Computed values

Task: estimate the r²SCAN+rVV10 result for the etch step (*O)2SiCl2 + HF(g) → (*O)SiCl2F + *OH (HF breaking the Si-O back bond) on hydroxylated α-quartz SiO2(0001) (9.7 geminal silanols/nm²) (supercell cross-section 1.44 nm²) (remark: charges from the smooth valence density).
Answer: Bader charge of the reacting O atom at the transition state -1.56 e, Bader charge of the reacting Si atom at the transition state 3.10 e, Bader charge of the reacting F atom at the transition state -0.81 e and Bader charge of the reacting H atom at the transition state 0.69 e

Q: What does r²SCAN+rVV10 give for the reaction HfCl4 → HfCl3* + Cl* (dissociative adsorption) on bare amorphous Al2O3 (1.11 nm² cell) (remark: one patch of a glass that a learned potential made; charges from the smooth valence density)?
A: The Bader charge of the reacting O atom at the transition state is -1.54 e, the Bader charge of the reacting Al atom at the transition state is 2.48 e, the Bader charge of the reacting Hf atom at the transition state is 2.44 e and the Bader charge of the reacting Cl atom at the transition state is -0.76 e.